Computed values

Y2Sc2BiTe3 in Cmmm was studied in PET-MAD-S 1.6 (machine-learned potential), where its formation energy per atom equals -1.31 eV atom⁻¹.